DFT (LDA) run on BaScIrO6 [P312], neutral Sc interstitial, 27-atom cell finished: density of states within about 0.4 eV of the Fermi energy = 0.409 states/eV per atom, spin polarisation near the Fermi level = 9.41 %, total spin moment per cell = 8.735 μB, largest local magnetic moment (spin contribution) = 1.384 μB
HSE06+D3(BJ) run on TaTe3 [P21/m], neutral Ta interstitial, 32-atom cell, Ta-rich (remark: doubtful: it includes the strain energy of another functional's geometry) finished: defect formation energy = 0.7 eV
hybrid DFT (HSE06) run on Sn5SiN8 [R-3m] (remark: doubtful) finished: ΔHf = 0.1 eV per atom
DFT (r2SCAN) run on SnSi3 [C2/m, monoclinic] finished: density of states within about 0.4 eV of the Fermi energy = 0.164 states/eV per atom
DFT (PBEsol) run on WRu3CoSi5 [P4mm, tetragonal] finished: volume per atom = 12 Å³ per atom
DFT (PBEsol) run on Au3Sn2Bi [P2_1/m, monoclinic], (0 1 0) facet, 6.3 Å film finished: avg. NN distance rNN = 2.765 angstrom, height difference between the highest and lowest nuclei in the film = 4.673 angstrom, min. internuclear distance = 2.708 angstrom
DFT (r2SCAN) run on CsK3Au4 [Im-3m, cubic] finished: excess enthalpy over a mechanical mixture of Pm-3m CsAu and Pm-3m KAu = 24.66 meV atom⁻¹
hybrid DFT (HSE06) run on UPS [P4/nmm, tetragonal], As atom occupying a S lattice site (As_S), 1 in 8 finished: total spin moment per cell = 16.31 μB, largest local magnetic moment (spin contribution) = 2.043 μB